{"formula": "substitutional Cl on the Ni site at the NiAl(110)/Ru(0001) coincidence interface", "case": "occupying the Ni lattice site 1.1 Å from the boundary plane, 0.93 nm² of interface per impurity atom, 8:15 surface cell coincidence, in-plane misorientation 30°, Ru slab strained by -0.2% and -2.2%", "xc": "r2SCAN", "remark": "not checked against measurements; an idealized interface, with no sites tried inside the Ru", "segregation energy from a substitutional site in bulk NiAl (negative if bound) [eV]": -0.91}
{"formula": "HfSi2", "sg": "Cmcm", "case": "0.2 at.% excess Hf", "xc": "r2SCAN + transition-state theory with r2SCAN vibrations", "remark": "this method missed its lab check on diffusion in compounds; a lower path may exist", "Arrhenius activation energy at 300 °C of the net-transport (not tracer) diffusivity of whole formula units (along a) [eV]": 2.88, "log10 of the net-transport (not tracer) diffusivity of whole formula units in cm²/s at 100 °C (along a)": -45.2, "log10 of the net-transport (not tracer) diffusivity of whole formula units in cm²/s at 300 °C (along a)": -31.6, "log10 of the net-transport (not tracer) diffusivity of whole formula units in cm²/s at 400 °C (along a)": -27.8, "prefactor of the net-transport (not tracer) diffusivity of whole formula units (along a) [cm²/s]": 6e-07, "activation volume of the net-transport (not tracer) diffusivity of whole formula units (along a) [atomic volumes]": -1.25}
{"formula": "α-NbO2", "case": "hydrogen on the oxygen site (H_O), 16f site, 3-fold Nb coordination, ⟨d⟩ = 2.04 Å", "xc": "HSE06", "remark": "may be too shallow; a charge may not be stable; this method missed its lab check on levels", "emission width at 300 K (hole capture at charge 0) [eV]": 0.50}
{"formula": "a-In-Ga-O (cation ratio In:Ga = 1:5)", "case": "O atom (neighbours Ga at 1.82 Å (which has 3 O), In at 2.11 Å (5 O), Ga at 2.21 Å (5 O); 2.68 Å from the defect) at an O vacancy (charge +1; the missing O was bonded to 4 Ga; nearest metals Ga at 1.9 Å, Ga at 2.1 Å, Ga at 2.4 Å, Ga at 2.4 Å and Ga at 3.2 Å)", "xc": "LAK on r2SCAN geometries", "remark": "a learned potential made the glass; this form is never the stable one in HSE06", "net s spin on the atom (in its PAW sphere) [electrons]": 0.007, "net p spin on the atom (in its PAW sphere) [electrons]": 0.073}
{"formula": "gas-phase reaction e + CF3OH → CF2OH + F⁺ + 2e", "case": "parent molecule: trifluoromethanol", "xc": "ωB97M-V//ωB97X-D3(BJ)", "thermochemical threshold energy at 0 K [eV]": 22.93}
{"formula": "bare W(110)", "case": "reaction MoOCl4 → MoOCl3* + Cl* at a full inhibitor layer of butanethiol (bound by BuSH → C4H9* + S* + ½ H2; 2.7 per nm²), less one molecule per cell,, 1.48 nm² cell", "xc": "r2SCAN+rVV10", "reacting Mo-Cl distance at the transition state [Å]": 3.04, "reacting Mo-W distance at the transition state [Å]": 3.04, "reacting Cl-W distance at the transition state [Å]": 2.53}
{"formula": "OH-terminated amorphous SiO2 (4.1 OH nm⁻²)", "case": "reaction O-H* + Hf(MeCp)2Me2 → O-Hf(MeCp)2Me* + CH4 (Hf(MeCp)2Me2 = dimethylbis(methylcyclopentadienyl)hafnium), slab cell with a surface area of 1.45 nm²", "xc": "ωB97M-V//r2SCAN+rVV10", "remark": "r2SCAN+rVV10 missed its lab check on barriers; one patch of a glass that a learned potential made; the slab has a lower form", "activation barrier (from the adsorbed state) [eV]": 0.65, "transition-state energy (relative to the separated reactants) [eV]": -0.46}
{"formula": "the reaction acac* → CH3C(O)CHC(CH2)O* + H* on Al/Ir-terminated IrAl(110)", "case": "acac: acetylacetonate", "xc": "RPBE//rev-vdW-DF2", "activation barrier from the adsorbed reactant [eV]": 0.62}
{"formula": "gaseous BMe2(CH2tBu)", "case": "name: dimethyl(neopentyl)borane", "xc": "binary-encounter-Bethe (BEB) theory on Hartree-Fock orbitals with an ωB97M-V threshold", "remark": "not checked against measurements", "peak total electron-impact ionization cross section [Å²]": 21.0, "electron energy at the peak of the ionization cross section [eV]": 74}
{"formula": "La,Ce-codoped polar orthorhombic (Pca2_1) Hf0.5Zr0.5O2 with La on 6.25% and Ce on 3.12% of the cation sites and compensating vacancies on 1.56% of the O sites", "case": "relaxed lattice parameters and positions (zero stress), one Zr15Hf14La2CeO63 SQS, no configurational averaging", "xc": "r2SCAN+rVV10", "remark": "not checked against measurements", "mean optical permittivity": 4.94}
{"formula": "gas-phase dissociation IrCp(CO)(PMe3)⁻ → IrCp(CO)⁻ + PMe3", "xc": "ωB97M-V//ωB97X-D3(BJ)", "remark": "not checked against measurements; the ion is at best metastable; a dipole-bound anion wouldn't show in this basis", "dissociation energy at 0 K [eV]": 1.03}
{"formula": "clean (0001) surface of ruthenium", "case": "reaction HfCp(NMe2)3 → Hf(C5H5)(NMe2)2* + NMe2* (HfCp(NMe2)3 = (cyclopentadienyl)tris(dimethylamido)hafnium) at a full inhibitor layer of trimethoxy(propyl)silane (bound by Si(nPr)(OMe)3 → SiC6H15O3* + ½ H2; 1.9 per nm²), slab cell with a surface area of 1.57 nm²", "xc": "optB88-vdW//r2SCAN+rVV10", "remark": "not checked against measurements; a product has no bond to the surface, and might desorb; the inhibitors move aside, over an unknown barrier", "reaction energy (from the separated reactants to the adsorbed products) [eV]": 1.18}